First-principles data

With GGA-PBEsol, we obtain for C substituting for N in MoN in P63/mmc (1 in 16) a substitution energy E_sub of 0.55 eV.
Calculations on tantalum-site molybdenum (Mo_Ta) in tetragonal Cu2AgTaSe4 in No. 111 (on 1 of 4 sublattice sites) with DFT-LDA (remark: doubtful: it includes the strain energy of another functional's geometry) yield a substitution energy E_sub of 2.08 eV.
Calculations on titanium-site hafnium (Hf_Ti) in monoclinic ZrTiTe4 in No. 10 (on 1 of 4 sublattice sites) with GGA-PBE (remark: doubtful: it includes the strain energy of another functional's geometry) yield a substitution energy E_sub of -0.47 eV.
With AM05, we obtain for hafnium-site niobium (Nb_Hf) in rhombohedral HfOs in No. 166 (doped at 1 in 16, biaxially strained by +2% in the (111) plane) (remark: doubtful: it includes the strain energy of another functional's geometry) a substitution energy E_sub of 1.14 eV.
With PW91, we obtain for zinc-site copper (Cu_Zn) (site 2 of 3) in monoclinic Cd2Zn3S5 in No. 8 (on 1 of 9 sublattice sites) (remark: doubtful: it includes the strain energy of another functional's geometry) a substitution energy E_sub of 1.77 eV.
With GGA-PBEsol, we obtain for As substituting for Se (next to 3 Mo) in WMo2S4Se2 in P3m1 (1 in 8) (remark: doubtful: it includes the strain energy of another functional's geometry) a substitution energy E_sub of 1.48 eV.
With SevenNet-l3i5 (machine-learned potential), we obtain for Sn substituting for Hf in Hf2TaNbN4 in P-6m2 (1 in 8) a substitution energy E_sub of 5.68 eV.
Calculations on selenium-site arsenic (As_Se) (6-fold site) in triclinic Ge3Sc2Se3Te3 in No. 2 (on 1 of 9 sublattice sites) with DFT-LDA yield a substitution energy E_sub of 0.69 eV.
Calculations on phosphorus-site selenium (Se_P) in rhombohedral InAlPSb in No. 160 (on 1 of 7 sublattice sites) with GGA-PBEsol yield a substitution energy E_sub of 0.10 eV.
With PET-OMat-S (machine-learned potential), we obtain for barium-site lead (Pb_Ba) (site 1 of 2) in tetragonal Ba3HfZr2O9 in No. 123 (on 1 of 6 sublattice sites) a substitution energy E_sub of 4.00 eV.
Calculations on gallium-site lead (Pb_Ga) in zinc-blende gallium phosphide in No. 216 (on 1 of 16 sublattice sites) with PBE+D3 yield a substitution energy E_sub of 2.19 eV.
Calculations on silver-site cadmium (Cd_Ag) in rhombohedral CoAg in No. 166 (on 1 of 16 sublattice sites) with GGA-PBEsol yield a substitution energy E_sub of -0.21 eV.
Calculations on P substituting for Se in a sheet of Al2SeS (1 in 9) with GGA-PBE yield a substitution energy E_sub of 1.81 eV.
With GGA-PBE, we obtain for antimony-site tellurium (Te_Sb) (next to 1 Ga and 3 In) in trigonal InGa2AsSb2 in No. 156 (on 1 of 8 sublattice sites) a substitution energy E_sub of -0.30 eV.
With vdW-DF-cx, we obtain for indium-site lead (Pb_In) (site 1 of 3) in rhombohedral In7PAs6 in No. 146 (on 1 of 14 sublattice sites) (remark: doubtful: it includes the strain energy of another functional's geometry) a substitution energy E_sub of 1.20 eV.
Calculations on cadmium-site copper (Cu_Cd) in trigonal CdZn5STe5 in No. 156 (on 1 of 4 sublattice sites) with r2SCAN+D3(BJ)-ATM (remark: doubtful: it includes the strain energy of another functional's geometry) yield a substitution energy E_sub of 0.83 eV.
Calculations on silicon-site bismuth (Bi_Si) (site 1 of 5) in trigonal GeSi5C5Sn in No. 156 (on 1 of 20 sublattice sites) with SevenNet-l3i5 (machine-learned potential) yield a substitution energy E_sub of 4.12 eV.
With r2SCAN meta-GGA, we obtain for hafnium on a lattice site (Hf_Nb) in body-centered cubic niobium (on 1 of 32 sublattice sites) a substitution energy E_sub of 0.24 eV.
With PBE+D3(BJ), we obtain for sulfur-site bismuth (Bi_S) (3-fold site) in monoclinic Sb2S3 (antimony trisulfide) in No. 12 (on 1 of 18 sublattice sites) a substitution energy E_sub of 1.35 eV.
With PBE+D3(BJ)-ATM, we obtain for gallium-site silicon (Si_Ga) in tetragonal GaAlP2 in No. 115 (on 1 of 8 sublattice sites) (remark: doubtful) a substitution energy E_sub of 1.33 eV.
With r2SCAN meta-GGA, we obtain for strontium on a lattice site (Sr_Rb) in bcc rubidium (on 1 of 32 sublattice sites) a substitution energy E_sub of 0.51 eV.
Calculations on nitrogen-site sulfur (S_N) (site 4 of 4) in monoclinic Si2GeN4 in No. 11 (on 1 of 16 sublattice sites) with GGA-PBE (remark: doubtful) yield a substitution energy E_sub of 4.49 eV.
Calculations on germanium-site nitrogen (N_Ge) in hexagonal SiGe in No. 187 (doped at 1 in 18, biaxially strained by +0.8% in the (0001) plane) with DFT-LDA (remark: doubtful: it includes the strain energy of another functional's geometry) yield a substitution energy E_sub of 1.46 eV.
With GGA-PBE, we obtain for carbon-site oxygen (O_C) in rock-salt tantalum carbide in No. 225 (on 1 of 16 sublattice sites) a substitution energy E_sub of -2.14 eV.
With revPBE+D3(BJ), we obtain for cadmium-site indium (In_Cd) (next to 6 Se) in trigonal Cd3SSe2 in No. 164 (on 1 of 12 sublattice sites) a substitution energy E_sub of -0.29 eV.
With SevenNet-0 (machine-learned potential), we obtain for aluminum-site lead (Pb_Al) (6-fold site) in rhombohedral Al2O3 (alumina) in No. 160 (on 1 of 14 sublattice sites) a substitution energy E_sub of 5.80 eV.
With rev-vdW-DF2, we obtain for selenium-site antimony (Sb_Se) in hexagonal WSeTe in No. 187 (on 1 of 8 sublattice sites) a substitution energy E_sub of 1.83 eV.
Calculations on Sn substituting for As (next to 3 Ga and 1 In) in In2GaSbAs2 in P3m1 (1 in 8) with DFT-LDA yield a substitution energy E_sub of 0.52 eV.
Calculations on Ga substituting for Ti (site 1 of 2) in LaTi2TaO8 in I-4m2 (1 in 6) with GGA-PBE yield a substitution energy E_sub of 5.78 eV.
Calculations on tellurium-site chlorine (Cl_Te) (site 3 of 3) in trigonal Bi2TeSe in No. 156 (on 1 of 9 sublattice sites) with SevenNet-0+D3(BJ) (machine-learned potential) yield a substitution energy E_sub of -0.90 eV.
With GGA-PBEsol, we obtain for Mg substituting for Ti in Ta3TiC4 in P4/mmm (1 in 4) a substitution energy E_sub of 2.91 eV.
With PET-MAD-S 1.6 (machine-learned potential), we obtain for Zr substituting for La in LaZnSbS in P4/nmm (1 in 8) a substitution energy E_sub of 2.13 eV.